formula  space group  method  result
Zr<sub>4</sub>N<sub>4</sub>At<sub>3</sub>Br  Fmm2  rVV10  shear modulus (Hill average) 25.45 GPa; Young's modulus (Hill average) 63.44 GPa; Poisson's ratio (Hill average) 0.246
Rb<sub>4</sub>TlBr<sub>5</sub> (rubidium thallium bromide)  I4  HSE12s  shear modulus (Hill average) 6.84 GPa; Young's modulus (Hill average) 17.59 GPa; elastic constant C11 28.37 GPa; elastic constant C12 8.15 GPa; elastic constant C13 4.80 GPa; elastic constant C33 31.36 GPa
Ga<sub>3</sub>AlP<sub>3</sub>Sb  R3m  PET-OMAD-S (machine-learned potential)  shear modulus (Hill average) 39.44 GPa; Young's modulus (Hill average) 99.65 GPa; elastic constant C11 130.9 GPa; elastic constant C12 45.20 GPa; elastic constant C13 35.21 GPa; elastic constant C33 138.8 GPa
half-Heusler MgCuSb  F-43m  PET-OMAD-S (machine-learned potential)  shear modulus (Hill average) 36.74 GPa; Young's modulus (Hill average) 93.47 GPa; elastic constant C11 104.9 GPa; elastic constant C12 50.00 GPa; elastic constant C44 44.66 GPa; highest zone-centre vibration of the computed cell 234.9 cm⁻¹
Pb<sub>2</sub>SrS<sub>3</sub> (lead strontium sulfide)  P-3m1  PET-OMAD-S (machine-learned potential)  shear modulus (Hill average) 27.69 GPa; Young's modulus (Hill average) 70.73 GPa; elastic constant C11 87.80 GPa; elastic constant C12 28.99 GPa; elastic constant C13 41.95 GPa; elastic constant C33 74.54 GPa
TaWMo2  C2/m  SevenNet-0 (machine-learned potential)  shear modulus (Hill average) 46.38 GPa; Young's modulus (Hill average) 131.4 GPa; Poisson's ratio (Hill average) 0.416; longitudinal speed of sound in a polycrystal 4.809 km/s; transverse speed of sound in a polycrystal 1.822 km/s; elastic Debye temperature 241.6 K
RuAsSe  P2<sub>1</sub>/c  PET-OMAD-S (machine-learned potential)  shear modulus (Hill average) 91.13 GPa; Young's modulus (Hill average) 225.4 GPa; Poisson's ratio (Hill average) 0.237; longitudinal speed of sound in a polycrystal 5.694 km/s; transverse speed of sound in a polycrystal 3.343 km/s; elastic Debye temperature 426.5 K
Rb<sub>2</sub>NaZnF<sub>6</sub> (rubidium sodium zinc fluoride)  Fm-3m  DFT (PBEsol)  shear modulus (Hill average) 21.26 GPa; Young's modulus (Hill average) 54.77 GPa; elastic constant C11 75.21 GPa; elastic constant C12 26.94 GPa; elastic constant C44 19.54 GPa; Poisson's ratio (Hill average) 0.288
GaAl<sub>4</sub>P<sub>5</sub> (gallium aluminum phosphide)  I-4  GFN1-xTB (tight binding)  shear modulus (Hill average) 36.90 GPa; Young's modulus (Hill average) 93.12 GPa; elastic constant C11 107.1 GPa; elastic constant C12 40.45 GPa; elastic constant C13 48.05 GPa; elastic constant C33 98.96 GPa
Hf<sub>3</sub>MnO (hafnium manganese oxide)  Pm-3m  MACE-MPA-0 (machine-learned potential)  shear modulus (Hill average) 63.59 GPa; Young's modulus (Hill average) 165.6 GPa; elastic constant C11 211.5 GPa; elastic constant C12 103.4 GPa; elastic constant C44 70.87 GPa; Poisson's ratio (Hill average) 0.302
MoZr<sub>3</sub>Nb<sub>2</sub>N<sub>6</sub> (molybdenum zirconium niobium nitride)  P-6m2  PET-MAD-S 1.6 (machine-learned potential)  shear modulus (Hill average) 164.1 GPa; Young's modulus (Hill average) 403.0 GPa; elastic constant C11 471.1 GPa; elastic constant C12 156.3 GPa; elastic constant C13 110.4 GPa; elastic constant C33 527.1 GPa
Cs<sub>3</sub>PS<sub>3</sub>  R3m  DFT (PBEsol)  shear modulus (Hill average) 7.58 GPa; Young's modulus (Hill average) 19.46 GPa; elastic constant C11 20.43 GPa; elastic constant C12 5.71 GPa; elastic constant C13 12.90 GPa
Sc<sub>2</sub>Al<sub>3</sub>Ge (scandium aluminum germanide)  R-3m  MACE-MPA-0 (machine-learned potential)  shear modulus (Hill average) 58.74 GPa; Young's modulus (Hill average) 146.2 GPa; elastic constant C11 173.4 GPa; elastic constant C12 58.32 GPa; elastic constant C13 58.13 GPa; elastic constant C33 162.6 GPa
Sc4PN3  Pm-3m  DFT (PBEsol)  shear modulus (Hill average) 122.4 GPa; Young's modulus (Hill average) 293.0 GPa; highest zone-centre vibration of the computed cell 548.7 cm⁻¹; Poisson's ratio (Hill average) 0.197; longitudinal speed of sound in a polycrystal 8.952 km/s; transverse speed of sound in a polycrystal 5.500 km/s
Sc<sub>4</sub>RuCo intermetallic  I422  PET-OMat-S (machine-learned potential)  shear modulus (Hill average) 20.95 GPa; Young's modulus (Hill average) 58.14 GPa; elastic constant C11 125.7 GPa; elastic constant C12 82.06 GPa; elastic constant C13 52.24 GPa; elastic constant C33 153.5 GPa
ScAg<sub>2</sub>InO<sub>4</sub> (scandium silver indium oxide)  P-3m1  PET-OMAD-S+D3(BJ) (machine-learned potential)  shear modulus (Hill average) 25.38 GPa; Young's modulus (Hill average) 71.61 GPa; elastic constant C11 190.9 GPa; elastic constant C12 76.21 GPa; elastic constant C13 93.49 GPa; elastic constant C33 349.0 GPa
Al2S3  Imm2  DFT (r2SCAN)  shear modulus (Hill average) 24.46 GPa; Young's modulus (Hill average) 59.74 GPa; Poisson's ratio (Hill average) 0.221; longitudinal speed of sound in a polycrystal 5.468 km/s; transverse speed of sound in a polycrystal 3.272 km/s
CaTlInCl4  Cm  PET-OMAD-S (machine-learned potential)  shear modulus (Hill average) 7.48 GPa; Young's modulus (Hill average) 18.55 GPa; highest zone-centre vibration of the computed cell 237.5 cm⁻¹; Poisson's ratio (Hill average) 0.240; longitudinal speed of sound in a polycrystal 2.316 km/s; transverse speed of sound in a polycrystal 1.354 km/s
PdPtSn4  P4/mmm  MACE-MPA-0 (machine-learned potential)  shear modulus (Hill average) 21.14 GPa; Young's modulus (Hill average) 58.13 GPa; elastic constant C11 105.2 GPa; elastic constant C12 73.46 GPa; elastic constant C13 55.16 GPa; elastic constant C33 120.2 GPa
Hg5SeTe4  Imm2  PET-OMat-S (machine-learned potential)  shear modulus (Hill average) 13.90 GPa; Young's modulus (Hill average) 36.47 GPa; Poisson's ratio (Hill average) 0.312; longitudinal speed of sound in a polycrystal 2.620 km/s; transverse speed of sound in a polycrystal 1.369 km/s; elastic Debye temperature 138.5 K
CaMg<sub>2</sub>NP  P4/mmm  DFT (PBEsol)  shear modulus (Hill average) 70.43 GPa; Young's modulus (Hill average) 165.5 GPa; elastic constant C11 185.5 GPa; elastic constant C12 57.13 GPa; elastic constant C13 25.52 GPa
TiTa<sub>2</sub>Mo intermetallic  Fm-3m  PET-OMat-S (machine-learned potential)  shear modulus (Hill average) 38.28 GPa; Young's modulus (Hill average) 107.1 GPa; elastic constant C11 229.9 GPa; elastic constant C12 148.9 GPa; elastic constant C44 36.88 GPa; Poisson's ratio (Hill average) 0.399
Cs<sub>4</sub>Ba<sub>3</sub>SrBi<sub>4</sub> intermetallic  I-42m  PBE0+SOC  shear modulus (Hill average) 5.18 GPa; Young's modulus (Hill average) 13.55 GPa; highest zone-centre vibration of the computed cell 116.6 cm⁻¹; energy of mixing from CsSrBi and CsBaBi in the P4/nmm structure 1.955 meV/atom; Poisson's ratio (Hill average) 0.307; longitudinal speed of sound in a polycrystal 1.986 km/s
YCuAl5  P4/mmm  SevenNet-l3i5 (machine-learned potential)  shear modulus (Hill average) 31.89 GPa; Young's modulus (Hill average) 84.88 GPa; elastic constant C11 120.0 GPa; elastic constant C12 60.21 GPa; elastic constant C13 67.21 GPa; elastic constant C33 124.7 GPa